Computed values

compound, symmetry, system, method, remark, binding energy of the complex (positive if association is favoured) [eV]
copper (Cu), Fm3̄m, "Al_Cu + O_i defect complex, separated by 4.05 Å, 1 host atom adjacent to both, 6 Cu around O, 108-site supercell", r2SCAN meta-GGA, not checked against measurements, 0.024